We ran DFT-r2SCAN on ZrCd2Sb (I-4m2) (remark: without LO-TO splitting) and found that its highest phonon wavenumber at q = 0 (without LO–TO splitting) is 164 cm-1.
We ran LAK on TiCuB (R3m) and found that its density of electronic states g(E) within roughly 0.2 eV on either side of the Fermi level is 0.495 states/eV per atom.
We ran MACE-MPA-0 (machine-learned potential) on Cd5SSe3Te (I4mm) and found that its frequency of the lowest Γ-point optical mode (negative values denote imaginary frequencies) is -33.05 cm-1.
We ran DFT (LDA) on CsCl-type PdIn (ε_biax = +3.6% in the (110) plane, all other strains zero) and found that its density of electronic states g(E) within roughly 0.2 eV on either side of the Fermi level is 0.385 states/eV per atom, its mean Fermi velocity ⟨v_F⟩ is 9.240 10⁵ m/s, its strain energy is 39.17 meV/atom and its direction-averaged in-plane stress σ_ip (positive for tension) is 9.108 GPa.